Computed values

HSE06+D3(BJ) gives a neutral S vacancy (site 6 of 8) in TaNb2WS8 (R3m) (36-atom cell, from the pure elements) (remark: doubtful: it includes the strain energy of another functional's geometry) a formation energy of 2.77 eV. PET-OMat-S (machine-learned potential) gives RhCr8 (I4/mmm) a lowest optical phonon at the zone centre (negative if imaginary) of 119.7 cm⁻¹. r²SCAN predicts that Re2Zr13Te12 (I4) (mid pair) has a shortest distance between the two Re atoms of 4.516 Å. PBEsol predicts that a CuAuSrGe2(100) slab (I-4m2) (t_film = 8.7 Å) (remark: doubtful) has a density of states within about 0.2 eV of the Fermi level of 0.416 states/eV per atom. PBEsol predicts that TiVGe (I4/mmm) has a volume of 14.6 Å³/atom. r²SCAN+D3(BJ) predicts that a sheet of TaPtSe3Te (Cm) (1 layer) (remark: doubtful) has a work function of 4.35 eV. r²SCAN-L predicts that a Cd substitutional on Au (CdAu) in Cu13Au2 (P-1) (1/4 substitution) (remark: doubtful: it includes the strain energy of another functional's geometry) has a substitution energy of 0.31 eV. HSE06 gives a neutral missing La atom (VLa) (8-fold site) in BiSn4La3 (I4/mcm) (32-atom simulation cell) a density of states within about 0.4 eV of the Fermi level of 0.424 states/eV per atom. HSE06 gives an In2Rh(111) slab (Fm-3m) (t_film = 10.9 Å) a work function of 3.96 eV. HSE06 predicts that Al5CuRh4 (P4/mmm) has a density of states within about 0.2 eV of the Fermi level of 0.177 states/eV per atom. PBEsol gives Ti substituting for V in V4W5 (I4/mmm) (12.5% Ti) a density of states within about 0.4 eV of the Fermi level of 0.836 states/eV per atom. HSE06 gives a Pb substitutional on In (PbIn) (4-fold site) in In2Pt2Sr (P-1) (1/12 substitution) a density of states within about 0.4 eV of the Fermi level of 0.391 states/eV per atom. PBEsol gives the (100) surface of YBiSe (P4/nmm) (10.6 Å film) (remark: doubtful) a density of states within about 0.2 eV of the Fermi level of 0.357 states/eV per atom. r²SCAN+D3(BJ)-ATM gives a freestanding sheet of Ga4SeS3 (C2/m) (number of layers: 1) an ionization potential of 6.30 eV. HSE06 gives a BiSF(11-20) slab (P6_3mc) (t_film = 8.1 Å) a calculated smallest direct gap of 2.880 eV. HISS gives Zr3Pd3NiAs4 (Pm) a density of states within about 0.4 eV of the Fermi level of 0.144 states/eV per atom. PBEsol+D3(BJ) predicts that an Al substitutional on Cd (AlCd) in CdNa2STe (P3m1) (1/9 substitution) (remark: doubtful: it includes the strain energy of another functional's geometry) has a substitution energy of 0.73 eV. HSE06 gives Cu substituting for Al in Fe2Al3Si (Fd-3m) (1 in 12) a density of states within about 0.4 eV of the Fermi level of 0.298 states/eV per atom. PET-OMat-S (machine-learned potential) gives Pb3S2Se (Immm) a formation energy of -0.55 eV/atom. PBEsol gives AuAgIn (I4mm) a lowest optical phonon at the zone centre (negative if imaginary) of 95.05 cm⁻¹. PBEsol gives Mg2KCsAs2 (P4mm) an electron effective mass of 0.14 m_e. HISS predicts that an Ir3Hf2Y2(10-11) slab (R-3m) (t_film = 3.9 Å) has a work function of 2.71 eV. In the lab, bulk Y2C (R-3m) shows a band gap of 0 eV (metallic, no gap). PBEsol predicts that an yttrium hypocarbide electride(10-11) slab (t_film = 15.2 Å) has a calculated band gap of 0.00 eV. r²SCAN gives Mn4PSb2As (Pm) (remark: doubtful: it relaxed to a cell whose proportions differ from the given one's by over 8%) a volume of 19.2 Å³/atom.